YInSe3 in R3c, (11-20) surface, 14.1 Å film by TASK → electron affinity (EA) 4.43 eV